Calculated properties

* In8Sn (space group I4/mmm), (110) surface, 13.6 Å film: PET-OMAD-S (machine-learned potential) surface energy σ 0.42 J/m^2
* trigonal BaMoSbO$_6$ (space group P312), (11-20) facet, slab thickness = 10.8 Å: r²SCAN+D3(BJ)-ATM surface energy σ 0.68 J/m^2